Simulation summary

When the gas-phase reaction InCl2(OH) → InCl2 + OH is calculated with PBE0-D3(BJ), the In-O internuclear distance to the outgoing ligand in the undissociated reactant is 1.962 Å, the Wiberg-Mayer bond order to the leaving group (total) is 0.82, the relaxed stretching force constant of the bond being broken is 325 N/m, the atoms-in-molecules (AIM) charge on the leaving ligand in the reactant is -0.59 e and the electronic bond dissociation energy without fragment relaxation is 339 kJ/mol.

We ran PBE0-D3(BJ) on the gas-phase reaction In(hfac) → In + hfac (hfac: hexafluoroacetylacetonato) and found that its In-O internuclear distance to the outgoing ligand in the undissociated reactant is 2.292 Å, its Wiberg-Mayer bond order to the leaving group (total) is 0.75, its atoms-in-molecules (AIM) charge on the leaving ligand in the reactant is -0.81 e and its electronic bond dissociation energy without fragment relaxation is 458 kJ/mol.

We ran PBE0-D3(BJ) on the gas-phase reaction InF3(OMe2) → InF3 + Me2O and found that its In-O internuclear distance to the outgoing ligand in the undissociated reactant is 2.218 Å, its Wiberg-Mayer bond order to the leaving group (total) is 0.31, its relaxed stretching force constant of the bond being broken is 100 N/m, its atoms-in-molecules (AIM) charge on the leaving ligand in the reactant is 0.10 e and its electronic bond dissociation energy without fragment relaxation is 127 kJ/mol.

When the gas-phase reaction InMe2(OSiMe3) → InMe2 + OSiMe3 is calculated with PBE0-D3(BJ), the In-O internuclear distance to the outgoing ligand in the undissociated reactant is 2.006 Å, the Wiberg-Mayer bond order to the leaving group (total) is 0.72, the relaxed stretching force constant of the bond being broken is 261 N/m, the atoms-in-molecules (AIM) charge on the leaving ligand in the reactant is -0.71 e and the electronic bond dissociation energy without fragment relaxation is 423 kJ/mol.